Calculated properties

Q: What does HSEsol give for TaRu6Al5 in Cmmm, No. 65?
A: The density of states within about 0.4 eV of the Fermi energy is 0.488 states/eV per atom.